First-principles data

When Sc3MgRu2 (space group P4/mmm) ((101) top surface, current in that plane and perpendicular to [010], single crystal with fully diffuse surfaces) is calculated with r2SCAN + a Boltzmann size-effect model (remark: not checked against measurements; its bulk resistivity comes from a calculation that missed its lab check), the square-wire resistivity at 295 K and 5 nm linewidth is 26.2 μΩ cm, the square-wire resistivity at 295 K and 10 nm linewidth is 18.3 μΩ cm and the square-wire resistivity at 295 K and 20 nm linewidth is 14.3 μΩ cm.
When hexagonal Ni$_{3}$Sn (Fuchs–Sondheimer p = 0, no grain-boundary scattering, averaged over orientations) is calculated with r2SCAN with spin–orbit coupling + a Boltzmann size-effect model (remark: not checked against measurements; its bulk resistivity comes from a calculation that missed its lab check), the square-wire resistivity at 295 K and 5 nm linewidth is 47.8 μΩ cm, the square-wire resistivity at 295 K and 10 nm linewidth is 31.0 μΩ cm, the square-wire resistivity at 295 K and 20 nm linewidth is 22.3 μΩ cm and the square-wire resistivity at 295 K and 50 nm linewidth is 17.2 μΩ cm.
When hexagonal aluminum diboride (AlB$_{2}$) (space group P6/mmm) (J ∥ [0001] on (11$\bar{2}$0), single crystal, Fuchs-Sondheimer-type diffuse surfaces with p = 0) is calculated with r2SCAN + a Boltzmann size-effect model (remark: not checked against measurements; its bulk resistivity comes from a calculation that missed its lab check), the square-wire resistivity at 295 K and 5 nm linewidth is 17.0 μΩ cm, the square-wire resistivity at 295 K and 10 nm linewidth is 10.7 μΩ cm and the square-wire resistivity at 295 K and 20 nm linewidth is 7.22 μΩ cm.
We ran r2SCAN + a Boltzmann size-effect model on MnP-type nickel monosilicide (J ∥ [100] on (010), single crystal, Fuchs-Sondheimer-type diffuse surfaces with p = 0) (remark: not checked against measurements; its bulk resistivity comes from a calculation that missed its lab check) and found that its square-wire resistivity at 295 K and 5 nm linewidth is 20.7 μΩ cm, its square-wire resistivity at 295 K and 10 nm linewidth is 15.2 μΩ cm and its square-wire resistivity at 295 K and 20 nm linewidth is 12.1 μΩ cm.
We ran r2SCAN + a Boltzmann size-effect model on LuPdIn (space group P-62m) ((10-10) top surface, current in that plane and perpendicular to [0001], single crystal with fully diffuse surfaces) (remark: not checked against measurements; its bulk resistivity comes from a calculation that missed its lab check; the phonons aren't converged) and found that its square-wire resistivity at 295 K and 5 nm linewidth is 93.1 μΩ cm, its square-wire resistivity at 295 K and 10 nm linewidth is 74.6 μΩ cm and its square-wire resistivity at 295 K and 20 nm linewidth is 65.1 μΩ cm.
When tetragonal Mo5Si3 (space group I4/mcm) (averaged over orientations, single crystal with fully diffuse surfaces) is calculated with RPBE + a Boltzmann size-effect model (remark: not checked against measurements; its bulk resistivity comes from a calculation that missed its lab check), the square-wire resistivity at 295 K and 5 nm linewidth is 79.8 μΩ cm, the square-wire resistivity at 295 K and 10 nm linewidth is 63.3 μΩ cm, the square-wire resistivity at 295 K and 20 nm linewidth is 55.4 μΩ cm and the square-wire resistivity at 295 K and 50 nm linewidth is 51.0 μΩ cm.
When tetragonal Pt$_{5}$AgSi (space group P4/mmm) ((100) single crystal, in-plane transport perpendicular to [010], fully diffuse surface scattering (p = 0)) is calculated with r2SCAN + a Boltzmann size-effect model (remark: not checked against measurements; its bulk resistivity comes from a calculation that missed its lab check), the square-wire resistivity at 295 K and 5 nm linewidth is 30.8 μΩ cm, the square-wire resistivity at 295 K and 10 nm linewidth is 22.9 μΩ cm and the square-wire resistivity at 295 K and 20 nm linewidth is 18.9 μΩ cm.
We ran r2SCAN + a Boltzmann size-effect model on tetragonal LuPd$_{2}$Si$_{2}$ (space group I4/mmm) (Fuchs–Sondheimer p = 0, no grain-boundary scattering, averaged over orientations) (remark: not checked against measurements; its bulk resistivity comes from a calculation that missed its lab check) and found that its square-wire resistivity at 295 K and 5 nm linewidth is 42.7 μΩ cm, its square-wire resistivity at 295 K and 10 nm linewidth is 30.1 μΩ cm, its square-wire resistivity at 295 K and 20 nm linewidth is 23.8 μΩ cm and its square-wire resistivity at 295 K and 50 nm linewidth is 20.1 μΩ cm.
When Li (space group Fm-3m) (averaged over orientations, single crystal with fully diffuse surfaces) is calculated with PBEsol + a Boltzmann size-effect model (remark: not checked against measurements), the square-wire resistivity at 295 K and 5 nm linewidth is 29.0 μΩ cm, the square-wire resistivity at 295 K and 10 nm linewidth is 19.2 μΩ cm, the square-wire resistivity at 295 K and 20 nm linewidth is 14.3 μΩ cm and the square-wire resistivity at 295 K and 50 nm linewidth is 11.4 μΩ cm.
When trigonal NiCuSb$_{2}$ (space group P$\bar{3}$m1) (J ∥ [$\bar{1}$2$\bar{1}$0] on (10$\bar{1}$1), single crystal, Fuchs-Sondheimer-type diffuse surfaces with p = 0) is calculated with r2SCAN + a Boltzmann size-effect model (remark: not checked against measurements; its bulk resistivity comes from a calculation that missed its lab check), the square-wire resistivity at 295 K and 5 nm linewidth is 28.0 μΩ cm, the square-wire resistivity at 295 K and 10 nm linewidth is 17.9 μΩ cm and the square-wire resistivity at 295 K and 20 nm linewidth is 12.8 μΩ cm.
We ran PBEsol + a Boltzmann size-effect model on CrB-type calcium monosilicide (Fuchs–Sondheimer p = 0, no grain-boundary scattering, averaged over orientations) (remark: not checked against measurements; its bulk resistivity comes from a calculation that missed its lab check) and found that its square-wire resistivity at 295 K and 5 nm linewidth is 97.2 μΩ cm, its square-wire resistivity at 295 K and 10 nm linewidth is 66.4 μΩ cm, its square-wire resistivity at 295 K and 20 nm linewidth is 50.8 μΩ cm and its square-wire resistivity at 295 K and 50 nm linewidth is 41.8 μΩ cm.
We ran r2SCAN + a Boltzmann size-effect model on tetragonal tungsten disilicide (space group I4/mmm) (J ∥ [1$\bar{1}$0] on (111), single crystal, Fuchs-Sondheimer-type diffuse surfaces with p = 0) (remark: not checked against measurements; its bulk resistivity comes from a calculation that missed its lab check) and found that its square-wire resistivity at 295 K and 5 nm linewidth is 70.5 μΩ cm, its square-wire resistivity at 295 K and 10 nm linewidth is 43.6 μΩ cm and its square-wire resistivity at 295 K and 20 nm linewidth is 29.1 μΩ cm.
We ran PBEsol + a Boltzmann size-effect model on 4H hexagonal elemental silver (Fuchs–Sondheimer p = 0, no grain-boundary scattering, averaged over orientations) (remark: not checked against measurements) and found that its square-wire resistivity at 295 K and 5 nm linewidth is 18.2 μΩ cm, its square-wire resistivity at 295 K and 10 nm linewidth is 10.1 μΩ cm, its square-wire resistivity at 295 K and 20 nm linewidth is 5.95 μΩ cm and its square-wire resistivity at 295 K and 50 nm linewidth is 3.41 μΩ cm.
We ran r2SCAN with spin–orbit coupling + a Boltzmann size-effect model on cubic Li$_{2}$AgAl (space group F$\bar{4}$3m) (Fuchs–Sondheimer p = 0, no grain-boundary scattering, averaged over orientations) (remark: not checked against measurements; its bulk resistivity comes from a calculation that missed its lab check) and found that its square-wire resistivity at 295 K and 5 nm linewidth is 23.9 μΩ cm, its square-wire resistivity at 295 K and 10 nm linewidth is 15.2 μΩ cm, its square-wire resistivity at 295 K and 20 nm linewidth is 10.8 μΩ cm and its square-wire resistivity at 295 K and 50 nm linewidth is 8.19 μΩ cm.
We ran r2SCAN + a Boltzmann size-effect model on orthorhombic YNi$_{4}$Si (space group Cmmm) ((001) top surface, in-plane current perpendicular to [110], single crystal, fully diffuse surfaces, setting with a < b) (remark: not checked against measurements; its bulk resistivity comes from a calculation that missed its lab check) and found that its square-wire resistivity at 295 K and 5 nm linewidth is 45.0 μΩ cm, its square-wire resistivity at 295 K and 10 nm linewidth is 30.8 μΩ cm and its square-wire resistivity at 295 K and 20 nm linewidth is 23.6 μΩ cm.
When hexagonal Li$_{5}$Ni$_{3}$N$_{3}$ (space group P$\bar{6}$2m) ((10$\bar{1}$0) single crystal, in-plane transport perpendicular to [0001], fully diffuse surface scattering (p = 0)) is calculated with r2SCAN + a Boltzmann size-effect model (remark: not checked against measurements; its bulk resistivity comes from a calculation that missed its lab check), the square-wire resistivity at 295 K and 5 nm linewidth is 844 μΩ cm, the square-wire resistivity at 295 K and 10 nm linewidth is 439 μΩ cm and the square-wire resistivity at 295 K and 20 nm linewidth is 237 μΩ cm.
When C49 hafnium disilicide (space group Cmcm) (J ∥ [10$\bar{1}$] on (111), single crystal, Fuchs-Sondheimer-type diffuse surfaces with p = 0) is calculated with r2SCAN + a Boltzmann size-effect model (remark: not checked against measurements; its bulk resistivity comes from a calculation that missed its lab check), the square-wire resistivity at 295 K and 5 nm linewidth is 39.2 μΩ cm, the square-wire resistivity at 295 K and 10 nm linewidth is 26.0 μΩ cm and the square-wire resistivity at 295 K and 20 nm linewidth is 19.3 μΩ cm.
We ran r2SCAN + a Boltzmann size-effect model on cubic Li$_{2}$RhGa (space group F$\bar{4}$3m) ((110) single crystal, in-plane transport perpendicular to [1$\bar{1}$0], fully diffuse surface scattering (p = 0)) (remark: not checked against measurements; its bulk resistivity comes from a calculation that missed its lab check) and found that its square-wire resistivity at 295 K and 5 nm linewidth is 30.7 μΩ cm, its square-wire resistivity at 295 K and 10 nm linewidth is 19.3 μΩ cm and its square-wire resistivity at 295 K and 20 nm linewidth is 13.4 μΩ cm.
We ran r2SCAN + a Boltzmann size-effect model on theta-copper dialuminide (J ∥ [100] on (001), single crystal, Fuchs-Sondheimer-type diffuse surfaces with p = 0) (remark: not checked against measurements; its bulk resistivity comes from a calculation that missed its lab check) and found that its square-wire resistivity at 295 K and 5 nm linewidth is 25.8 μΩ cm, its square-wire resistivity at 295 K and 10 nm linewidth is 15.5 μΩ cm and its square-wire resistivity at 295 K and 20 nm linewidth is 10.3 μΩ cm.
When D022 Al3Ti (space group I4/mmm) ((110) top surface, current in that plane and perpendicular to [1-11], single crystal with fully diffuse surfaces, D022 structure) is calculated with r2SCAN + a Boltzmann size-effect model (remark: not checked against measurements; its bulk resistivity comes from a calculation that missed its lab check), the square-wire resistivity at 295 K and 5 nm linewidth is 32.9 μΩ cm, the square-wire resistivity at 295 K and 10 nm linewidth is 21.3 μΩ cm and the square-wire resistivity at 295 K and 20 nm linewidth is 15.2 μΩ cm.
We ran r2SCAN + a Boltzmann size-effect model on tetragonal YAu$_{2}$Si$_{2}$ (space group I4/mmm) ((001) single crystal, in-plane transport perpendicular to [100], fully diffuse surface scattering (p = 0)) (remark: not checked against measurements; its bulk resistivity comes from a calculation that missed its lab check) and found that its square-wire resistivity at 295 K and 5 nm linewidth is 53.0 μΩ cm, its square-wire resistivity at 295 K and 10 nm linewidth is 35.3 μΩ cm and its square-wire resistivity at 295 K and 20 nm linewidth is 26.5 μΩ cm.
When orthorhombic ZrAu$_{3}$ (space group Pmmn) ((011) top surface, in-plane current perpendicular to [100], single crystal, fully diffuse surfaces, setting with a < b) is calculated with r2SCAN + a Boltzmann size-effect model (remark: not checked against measurements; its bulk resistivity comes from a calculation that missed its lab check), the square-wire resistivity at 295 K and 5 nm linewidth is 56.6 μΩ cm, the square-wire resistivity at 295 K and 10 nm linewidth is 42.4 μΩ cm and the square-wire resistivity at 295 K and 20 nm linewidth is 35.3 μΩ cm.
When LaPt (space group Cmcm) ((111) top surface, current in that plane and perpendicular to [1-10], single crystal with fully diffuse surfaces) is calculated with r2SCAN + a Boltzmann size-effect model (remark: not checked against measurements; its bulk resistivity comes from a calculation that missed its lab check), the square-wire resistivity at 295 K and 5 nm linewidth is 36.8 μΩ cm, the square-wire resistivity at 295 K and 10 nm linewidth is 26.3 μΩ cm and the square-wire resistivity at 295 K and 20 nm linewidth is 21.2 μΩ cm.
When cubic Ag$_{2}$ScAl (space group Fm$\bar{3}$m) (Fuchs–Sondheimer p = 0, no grain-boundary scattering, averaged over orientations) is calculated with RPBE + a Boltzmann size-effect model (remark: not checked against measurements; its bulk resistivity comes from a calculation that missed its lab check), the square-wire resistivity at 295 K and 5 nm linewidth is 48.7 μΩ cm, the square-wire resistivity at 295 K and 10 nm linewidth is 33.7 μΩ cm, the square-wire resistivity at 295 K and 20 nm linewidth is 26.3 μΩ cm and the square-wire resistivity at 295 K and 50 nm linewidth is 22.1 μΩ cm.